bare a-InGaZnO$_{4}$, surface O atom (bonded to Zn and In, and to Si of the adsorbate; 0.9 Å below the adsorbate-free surface's top heavy atom) beside intact adsorbed SiH3(NiPr2), surface concentration Γ = 0.86 nm⁻² / r2SCAN+rVV10 (remark: one small patch, and a learned potential made the glass; partly dissociated, with a bond stretched by over 18%; at best metastable, as a reacted form is lower; a bond of the surface opens) / bond length O-Zn 1.94 Å / bond length O-In 2.14 Å / bond length O-Si (to the adsorbate) 1.67 Å